Calculated properties

Formula	System	Theory	Remark	log₁₀ of the equilibrium fractional surface coverage of the undissociated molecule at 250 °C, reactions excluded
amorphous HfO2 surface with an OH density of 6.7 nm⁻²	trichloro(cyclopentadienyl)hafnium adsorbed on a full inhibitor layer of acetylacetone (enol) (bound by Hacac + OH* → C5H7O2* + H2O; 3.3 per nm²), less one molecule per cell,, 1.19 nm² surface unit cell, gas-phase pressure of 10 Pa	transition-state theory on r²SCAN+rVV10	not checked against measurements; one patch of a glass that a learned potential made; with estimated vibrations	-9.9